| Crystal | Space group | Functional | Bulk modulus B0 [GPa] |
|---|---|---|---|
| Cu3AlS4 | I-42m | r2SCAN | 89 |